Task: estimate the HSE06 hybrid DFT result for Sr2SbSnAs [P21/m].
Answer: calculated bandgap energy 0.7 eV

Task: estimate the PBEsol+DMFT result for Mn2IrSn [F-43m] (remark: not the ground state).
Answer: maximum dynamically screened moment of a d shell in the paramagnetic state 3.736 μB and largest instantaneous d-shell magnetic moment 3.863 μB